{"formula": "La3Hf", "sg": "I4/mmm, #139", "xc": "r²SCAN", "average Bader volume of Hf [Å³]": 37.6, "average Bader volume of La [Å³]": 29.8}
{"formula": "Na2ThF6", "sg": "P321", "xc": "HSE", "theoretical energy gap [eV]": 9.07}